PET-OMat-S (machine-learned potential) predicts that Zr4Si3Ge (P2/m) has a modulus of rigidity (Hill average) of 30.37 GPa, an aggregate Young's modulus Y (VRH) of 82.95 GPa, a VRH Poisson's ratio of 0.366, a longitudinal acoustic velocity (polycrystalline average) of 4.969 km/s, an aggregate shear-wave velocity V_S of 2.286 km/s and a θ_D from the mean sound velocity of 289.2 K. PBE0@PBE gives a two-dimensional crystal of MoSSe a computed energy gap of 2.78 eV. GFN1-xTB (tight binding) predicts that titanium (P6/mmm, No. 191) has a structural energy difference ΔE relative to the bcc phase of 13.98 meV per atom. AM05 predicts that HfGeSi₂O₈ (Imm2, No. 44) (biaxially strained by -2% in the (001) plane) has a computed minimum direct band gap of 2.809 eV. GGA-PBEsol predicts that a two-dimensional crystal of ordered Hf₀.₈Zr₀.₂Se₂ (+2.4% equibiaxial in-plane strain) has an electron affinity (EA) of 5.03 eV. GGA-PBE predicts that Sc₂InHf₂N₅ (R3̄m, No. 166) (under 12 GPa pressure) has an average volume per atom of 12.2 Å³ per atom. GGA-PBEsol gives TaIrO₄ (P2₁/c, No. 14) (under 10 GPa pressure) an average volume per atom of 9.8 Å³ per atom. MACE-MPA-0 (machine-learned potential) predicts that Ca₈ZnCuO₁₀ (R3̄m, No. 166) has a ΔH_f of -2.64 eV atom⁻¹. PET-MAD-S 1.6+D3(BJ) (machine-learned potential) predicts that ordered GaTe₀.₂₅Se₀.₂₅S₀.₅ (P3m1, No. 156) has a C44 of 9.24 GPa. MS2 gives NbCrN₂ (P3m1, No. 156) a magnetic moment of 0.38 μB/atom. PBE+D3(BJ) predicts that silicon diselenide (Ibam, No. 72) (under 8 GPa pressure) has an a of 4.825 Å, a b of 9.542 Å, a cell length c of 5.452 Å, a theoretical density of 4.923 g/cc, an average nearest-neighbor distance of 2.267 Å and a mean distance between the selenium site and the 2 closest atoms of 2.267 Å. Experiment gives SiSe2 (phase not stated) at ambient pressure a density of 3.665 g/cm³. r2SCAN meta-GGA gives ordered Sn₀.₅Si₁.₅GeC (Pmm2, No. 25) an electronic density of states near the Fermi level (within about 0.2 eV) of 0.205 states/eV per atom. r2SCAN meta-GGA predicts that ordered Zn₀.₅Cd₀.₅Ga₀.₅In₁.₅O₄ (R3m, No. 160) has a theoretical density of 6.723 g/cc, an average nearest-neighbor distance of 2.061 Å, an a of 6.357 Å, a cell length c of 15.24 Å and a mean distance between the indium site and the 6 closest atoms of 2.170 Å. EAM (force field) gives AuPb4 (Ccce) (remark: without LO-TO splitting) a highest optical phonon frequency at Γ of 97 cm^-1. rev-vdW-DF2 predicts that PbSnO₂ (Pma2, No. 28) (biaxially strained by +1% in the (001) plane) has an a of 4.660 Å, a b of 5.619 Å, a cell length c of 5.830 Å, a theoretical density of 7.787 g/cc, an average nearest-neighbor distance of 2.167 Å and a shortest bond length from Sn to its first coordination sphere of 2.112 Å. DFT-LDA predicts that W₃ReS₄Se₄ (P3m1, No. 156) (under 4 GPa pressure) has an electronic density of states near the Fermi level (within about 0.4 eV) of 0.216 states/eV per atom. PET-OMAD-S (machine-learned potential) predicts that ordered InP₀.₄As₀.₆ (R3m, No. 160) (biaxially strained by +0.75% in the (112̄0) plane) has an average volume per atom of 27.3 Å³ per atom. GGA-PBE predicts that GeSi₅C₆ (P3m1, No. 156) has a ΔH_f of -0.15 eV atom⁻¹. PET-MAD-S 1.6 (machine-learned potential) predicts that IrCo3Si8 (R-3m) (at 4 GPa) has an average volume per atom of 12.9 Å³ per atom. rigid-ion Morse (force field) gives ordered Zr₀.₅Ti₀.₅O₂ (Cmmm, No. 65) (biaxially strained by +0.5% in the (001) plane) an average volume per atom of 11.7 Å³ per atom. GGA-PBE gives GaAl₂Sb₃ (P3m1, No. 156) (biaxially strained by +2.4% in the (101̄0) plane) an average volume per atom of 31.3 Å³ per atom. HSE06+D3(BJ) gives rutile germanium dioxide a computed energy gap of 3.54 eV. As measured, it has a band gap of 4.68 eV (rutile). SCAN gives a two-dimensional crystal of ordered Sn₀.₅Si₀.₅SSe (+1.2% equibiaxial in-plane strain) (remark: doubtful) an ionization potential (IP) of 6.06 eV. GGA-PBE gives β-titanium tribromide (P6₃/mcm, No. 193) (biaxially strained by +3.6% in the (0001) plane) a computed energy gap of 0.00 eV.